{"compound": "Ge(110), with one H on each top Ge atom, after adsorbing 4.4 HCl per nm²", "system": "removal of one surface atom as GeCl2(g), 1.36 nm² cell", "method": "r2SCAN+rVV10", "remark": "not checked against measurements; a rebuilt layer, which a real surface needn't reach; an upper bound", "energy required for removal at the least strongly held site found, any ligands being taken from the surface [eV]": 1.10}
{"compound": "pristine GaAs(110) after adsorption of 2.2 HBr/nm²", "system": "removal of one surface atom as GaBr(g), 1.35 nm² surface cell", "method": "RPBE//r2SCAN+rVV10", "remark": "not checked against measurements; an upper bound", "energy required for removal at the least strongly held site found, any ligands being taken from the surface [eV]": 1.48}